[r²SCAN+rVV10] Na2Ca9Sn3O4 (Cmmm, orthorhombic): formation energy = -1.79 eV/atom